Computed values

When ScGaN2 [R-3m] (in the ScInN2 lattice) is calculated with DFT (PBEsol), the mean distance to the nearest neighbour is 2.269 Å and the mean distance from the Ga site to its 6 nearest neighbours is 2.258 Å. We ran DFT (PBE) on cadmium pyroborate (Cd2B2O5) [P-1] ((010) plane strained biaxially by +1.5%, remaining dimensions unchanged) and found that its mean distance to the nearest neighbour is 1.576 Å, its shortest distance from Cd to its first shell of neighbours is 2.257 Å and its longest distance from Cd to its first shell of neighbours is 2.575 Å. When CaSnHfTiO6 [F-43m] (on the lattice of SrSnHfTiO6) is calculated with DFT (PBEsol), the mean distance to the nearest neighbour is 2.132 Å and the mean distance from the Ca site to its 12 nearest neighbours is 2.825 Å. We ran DFT (PBEsol) on GeSi7C7Sn [P3m1] (+1% uniaxial strain along [0001], other dimensions held) and found that its mean distance to the nearest neighbour is 1.939 Å, its shortest distance from C to its first shell of neighbours is 1.848 Å and its longest distance from C to its first shell of neighbours is 2.066 Å. When a nanosheet of Zr2S3Se (in the Sn2S3Se lattice) is calculated with DFT (PBEsol), the mean distance to the nearest neighbour is 2.569 Å, the height between the outermost atoms is 3.044 Å and the mean distance from the Zr site to its 6 nearest neighbours is 2.586 Å. We ran PBE+D3(BJ) on ReWS2Se2 [P-6m2] (+2% axial strain along [1-100] at fixed cross-section) and found that its mean distance to the nearest neighbour is 2.471 Å, its shortest distance from W to its first shell of neighbours is 2.413 Å and its longest distance from W to its first shell of neighbours is 2.426 Å. We ran DFT (PBE) on Mg3CdZn4O8 [Pm] ([001], [010] shear strain component = +3%) and found that its mean distance to the nearest neighbour is 2.002 Å, its shortest distance from O to its first shell of neighbours is 1.956 Å and its longest distance from O to its first shell of neighbours is 2.221 Å. When SnSi3O8 [C2] (+3% uniaxial strain along [010], other dimensions held) is calculated with DFT (PBEsol), the mean distance to the nearest neighbour is 1.651 Å, the shortest distance from O to its first shell of neighbours is 1.617 Å and the longest distance from O to its first shell of neighbours is 1.635 Å. When a nanosheet of TiSnS4 (in the HfSnS4 lattice) is calculated with DFT (PBEsol), the mean distance to the nearest neighbour is 2.478 Å, the height between the outermost atoms is 2.816 Å and the mean distance from the Ti site to its 6 nearest neighbours is 2.461 Å. We ran DFT (r2SCAN) on In6AsSb5 [P3m1] (+3% biaxial strain in the (0001) plane, other dimensions held) and found that its mean distance to the nearest neighbour is 2.835 Å, its shortest distance from Sb to its first shell of neighbours is 2.867 Å and its longest distance from Sb to its first shell of neighbours is 2.885 Å. When Zr2V3N5 [R-3m] (in the Zr2Nb3N5 lattice) is calculated with DFT (PBE) (remark: doubtful), the mean distance to the nearest neighbour is 2.229 Å and the mean distance from the V site to its 6 nearest neighbours is 2.200 Å. We ran DFT (LDA) on MnCrGa2 [Fm-3m] (+1.5% shear strain between [110] and [001]) and found that its mean distance to the nearest neighbour is 2.509 Å, its shortest distance from Cr to its first shell of neighbours is 2.511 Å and its longest distance from Cr to its first shell of neighbours is 2.544 Å. We ran DFT (PBE) on Re2Cr [P-3m1] ((10-10) plane strained biaxially by +2.4%, remaining dimensions unchanged) and found that its mean distance to the nearest neighbour is 2.703 Å, its shortest distance from Cr to its first shell of neighbours is 2.703 Å and its longest distance from Cr to its first shell of neighbours is 2.793 Å. We ran DFT (PBEsol) on a nanosheet of mercuric chloride (HgCl2) and found that its mean distance to the nearest neighbour is 2.677 Å, its height between the outermost atoms is 2.901 Å, its lattice constant a is 3.898 Å and its mean distance from the Hg site to its 6 nearest neighbours is 2.677 Å. When YAl2N3 [P-3m1] (in the InAl2N3 lattice) is calculated with PBE+D3(BJ), the mean distance to the nearest neighbour is 1.989 Å and the mean distance from the Y site to its 3 nearest neighbours is 2.037 Å. We ran DFT (PBE) on MgCdAl4O8 [F-43m] ((001) plane strained biaxially by +3%, remaining dimensions unchanged) and found that its mean distance to the nearest neighbour is 1.979 Å, its shortest distance from Cd to its first shell of neighbours is 2.142 Å and its longest distance from Cd to its first shell of neighbours is 2.142 Å. We ran DFT (PBE) on Ruddlesden-Popper Ba2ZrO4 [I4/mmm] (+3% axial strain along [110] at fixed cross-section) and found that its mean distance to the nearest neighbour is 2.287 Å, its shortest distance from Zr to its first shell of neighbours is 2.123 Å and its longest distance from Zr to its first shell of neighbours is 2.144 Å. We ran DFT (PBEsol) on a sheet of Hf3VSe8 (+0.8% biaxial strain in its plane) (remark: doubtful) and found that its mean distance to the nearest neighbour is 2.576 Å, its height between the outermost atoms is 3.232 Å, its shortest distance from V to its first shell of neighbours is 2.528 Å and its longest distance from V to its first shell of neighbours is 2.528 Å. We ran DFT (PBEsol) on a sheet of HgGeSe3 and found that its mean distance to the nearest neighbour is 2.632 Å, its height between the outermost atoms is 6.500 Å and its lattice constant a is 3.740 Å. We ran DFT (PBEsol) on ZnAl [Fd-3m] (remark: doubtful) and found that its mean distance to the nearest neighbour is 2.745 Å. When a sheet of Tl2O (-3% biaxial strain in its plane) is calculated with DFT (r2SCAN), the mean distance to the nearest neighbour is 2.514 Å, the height between the outermost atoms is 3.117 Å, the shortest distance from Tl to its first shell of neighbours is 2.514 Å and the longest distance from Tl to its first shell of neighbours is 2.514 Å. We ran DFT (PBEsol) on RuPdPtNi [Pmmm] (on the lattice of RuCoPtNi) and found that its mean distance to the nearest neighbour is 2.559 Å and its mean distance from the Pd site to its 12 nearest neighbours is 2.599 Å. We ran DFT (PBE) on a nanosheet of titanium disulfide (TiS2) and found that its mean distance to the nearest neighbour is 2.429 Å, its height between the outermost atoms is 2.846 Å, its lattice constant a is 3.409 Å and its mean distance from the Ti site to its 6 nearest neighbours is 2.429 Å. We ran DFT (PBEsol) on Mg5Cd2O7 [R-3m] (in the Mg5Zn2O7 lattice) and found that its mean distance to the nearest neighbour is 2.082 Å and its mean distance from the Cd site to its 6 nearest neighbours is 2.264 Å. When nickel phosphorus trisulfide (NiPS3) [C2/m] ([100], [010] shear strain component = +2.25%) is calculated with PBE+D3(BJ), the mean distance to the nearest neighbour is 2.110 Å, the shortest distance from S to its first shell of neighbours is 2.034 Å and the longest distance from S to its first shell of neighbours is 2.042 Å. When W2Mo2S7Se [Pm] (-3% axial strain along [010] at fixed cross-section) is calculated with PBE+D3(BJ), the mean distance to the nearest neighbour is 2.398 Å, the shortest distance from W to its first shell of neighbours is 2.385 Å and the longest distance from W to its first shell of neighbours is 2.514 Å. When InGaTeSe [P2/m] (+1.6% axial strain along [001] at fixed cross-section) is calculated with DFT (r2SCAN), the mean distance to the nearest neighbour is 2.883 Å, the shortest distance from Se to its first shell of neighbours is 2.827 Å and the longest distance from Se to its first shell of neighbours is 3.259 Å. When Ca2Cd3As3 [P4mm] (in the Ca2In3As3 lattice) is calculated with DFT (PBEsol), the mean distance to the nearest neighbour is 2.958 Å and the mean distance from the Cd site to its 12 nearest neighbours is 3.207 Å. We ran DFT (PBEsol) on NaLiCrO4 [Cmcm] ([001], [100] shear strain component = +4.5%) and found that its mean distance to the nearest neighbour is 1.788 Å, its shortest distance from Li to its first shell of neighbours is 1.974 Å and its longest distance from Li to its first shell of neighbours is 2.057 Å. We ran DFT (PBEsol) on Ti2NbMoS8 [C2/m] ((100) plane strained biaxially by +1%, remaining dimensions unchanged) and found that its mean distance to the nearest neighbour is 2.415 Å, its shortest distance from Nb to its first shell of neighbours is 2.445 Å and its longest distance from Nb to its first shell of neighbours is 2.450 Å. We ran DFT (PBEsol) on RuCo [R-3m] (+1.8% shear strain between [11-20] and [1-100]) (remark: not the ground state) and found that its mean distance to the nearest neighbour is 2.538 Å, its shortest distance from Ru to its first shell of neighbours is 2.538 Å and its longest distance from Ru to its first shell of neighbours is 2.601 Å. We ran DFT (PBE) on LaNbO4 [Cmmm] (on the lattice of YNbO4) and found that its mean distance to the nearest neighbour is 1.996 Å and its mean distance from the La site to its 6 nearest neighbours is 2.292 Å.